Computed values

Task: estimate the PBEsol result for Co1 Ta5 W4 (P4/mmm).
Answer: electronic DOS in a window of about ±0.4 eV centered on the Fermi energy 0.735 states/eV per atom

Task: estimate the HSE12s result for a neutral Pd-on-Au antisite in PdAu (Pmma) (32-atom cell).
Answer: electronic DOS in a window of about ±0.4 eV centered on the Fermi energy 0.537 states/eV per atom

Task: estimate the r²SCAN result for Sr-site K in Sb2 Sr1 Zn1 (P4/nmm) (1/8 substitution).
Answer: electronic DOS in a window of about ±0.4 eV centered on the Fermi energy 0.188 states/eV per atom

Task: estimate the LDA result for AgZnGaSe3 (P1).
Answer: electronic DOS in a window of about ±0.4 eV centered on the Fermi energy 0.066 states/eV per atom

Task: estimate the PBEsol result for Ir-site Pd (next to 12 Ir) in Cr1 Ir7 (Fm-3m) (1/28 substitution).
Answer: electronic DOS in a window of about ±0.4 eV centered on the Fermi energy 0.870 states/eV per atom, electron spin polarization in an energy window around EF 12.63 % and maximum site-projected spin moment 1.837 Bohr magnetons

Task: estimate the r²SCAN result for K1 O6 Ru2 Sc1 (Imm2).
Answer: electronic DOS in a window of about ±0.4 eV centered on the Fermi energy 0.282 states/eV per atom, electron spin polarization in an energy window around EF -83.15 % and maximum site-projected spin moment 1.178 Bohr magnetons

Task: estimate the HSE06 result for a neutral Te vacancy (site 4 of 6) in In6GaTe6Se (Cm) (42-atom cell).
Answer: electronic DOS in a window of about ±0.4 eV centered on the Fermi energy 0.306 states/eV per atom

Q: What does HSE06 give for Ba1 Ga1 Ir1 O6 (P312)?
A: The electronic DOS in a window of about ±0.4 eV centered on the Fermi energy is 0.037 states/eV per atom.

Q: What does PBEsol give for ordered Zr0.25Ti1.75C (Pm)?
A: The electronic DOS in a window of about ±0.4 eV centered on the Fermi energy is 0.623 states/eV per atom.

Task: estimate the HSE06 result for neutral Kr at an interstitial site in Ba3 Ga2 (P4/mbm) (supercell size: 30 atoms).
Answer: electronic DOS in a window of about ±0.4 eV centered on the Fermi energy 0.843 states/eV per atom

Q: What does HSE12 give for a neutral vacant Pd site in Cu1 Pd1 Sc2 (Fm-3m) (supercell size: 32 atoms)?
A: The electronic DOS in a window of about ±0.4 eV centered on the Fermi energy is 0.505 states/eV per atom.

Q: What does PBEsol give for Cd substituting for Ag in Au3Ag2Sn2 (C2/m) (1 in 8)?
A: The electronic DOS in a window of about ±0.4 eV centered on the Fermi energy is 0.315 states/eV per atom.